| Compound | System | Method | Remark | Segregation energy from its most stable site in bulk Mo (negative if bound) [eV] |
|---|---|---|---|---|
| grain-boundary diffusion of N in the bcc Mo Σ13 (510)[001] symmetric tilt boundary | - | r2SCAN | this method missed its lab check | -1.93 |
| C diffusion along the coincidence interface of Mo(110) with N-terminated wurtzite AlN(000-1) | periodic interface cell with 6:5 surface cells, 19.5° between the lattices, AlN strain 1.4% × -0.6% | RPBE | the same calculation in r2SCAN missed its lab check; an idealized interface; some host atoms leave their sites in the lowest form | -1.17 |
| W diffusion along the coincidence interface between Mo (110) and the Ta-terminated (0001) face of WC-type TaN | periodic interface cell with 15:14 surface cells, 0.4° between the lattices, TaN strain 1.4% × -0.7% | r2SCAN | this method missed its lab check; an idealized interface | -0.01 |